Simulation summary

vdW-DF3-opt1 run on triclinic Sr2Al2Si2P5N (P1) finished: electron effective mass m* = 0.53 m_0